Simulation summary

- RbCrSnSe4 [No. 6], In_Sn center, 1 in 4: DFT-HSE06 computed width of the largest electronic gap close to EF 0.360 eV, computed gap between the highest occupied and lowest unoccupied levels 0.000 eV, total spin moment ms of the cell 11 μ_B, largest on-site spin moment 3.153 μ_B
- 1T-HfS2, Ba_Hf center, 1 in 9: rVV10 computed width of the largest electronic gap close to EF 1.269 eV, computed gap between the highest occupied and lowest unoccupied levels 0.000 eV; vs lab value: undoped HfS2 (P-3m1): band gap = 1.96 eV (indirect)
- rutile SnO2 [No. 136]: TASK computed width of the largest electronic gap close to EF 2.713 eV, computed gap between the highest occupied and lowest unoccupied levels 2.713 eV; vs lab value: band gap = 3.5 eV (approximate)
- Ba2ZnO3 [C2/c], Pt substituting for Zn, 1 in 4: RS-DDH+SOC computed width of the largest electronic gap close to EF 3.754 eV, computed gap between the highest occupied and lowest unoccupied levels 3.754 eV